Formula; Space group; Case; Method; Result
PdPt2IrSi4; Pm; ε_biax = -1% in the (010) plane; DFT-r2SCAN; "longest distance from Pt to its first shell of neighbours 2.948 Å; strain normal to the (010) plane 1.147 %"
Al6NiCoPt2; Pm; ε_biax = +1.5% in the (001) plane; DFT-r2SCAN; "longest distance from Pt to its first shell of neighbours 2.942 Å; strain normal to the (001) plane -1.094 %"
Pt3Ti3Ge2Si; Imm2; ε_biax = +1.6% in the (001) plane; DFT-r2SCAN; "longest distance from Pt to its first shell of neighbours 2.627 Å; strain normal to the (001) plane -1.838 %"
PtNi3Pd8; P1; -; DFT-PBEsol; longest distance from Pt to its first shell of neighbours 2.903 Å